First-principles data

| Formula | Space group | System | Functional | Remark | Formation energy [eV] |
|---|---|---|---|---|---|
| trigonal TiAsCl | P3m1, trigonal | neutral vacancy on the arsenic sublattice, 27-atom supercell at +1% equibiaxial strain parallel to (0001), pure elements as reservoirs | PBE+D3(BJ) | - | 2.06 |
| hexagonal germanium carbide | P-6m2, hexagonal | neutral carbon on the germanium site, supercell of 36 atoms, under germanium-rich conditions | PBE | doubtful: it includes the strain energy of another functional's geometry | 0.63 |
| rhombohedral TiHfCN | R3m, rhombohedral | neutral hafnium on the titanium site, vs. pure elements, 28 atoms/cell | MACE-MPA-0 (machine-learned potential) | - | -0.22 |
| rhombohedral Li16Nb2N8O | R-3, rhombohedral | neutral nitrogen self-interstitial, vs. pure elements, 27 atoms/cell | PBE | - | 2.04 |